First-principles data

Si on Hf's site in amorphous Hf41Si11N48, mean over sites by RPBE on r2SCAN geometries (remark: not checked against measurements; a learned potential made the glass; some hops don't start from their lowest state; sites were chosen for an easy hop of the host's atom) → activation barrier for a jump into an adjacent vacant Hf site 0.74 eV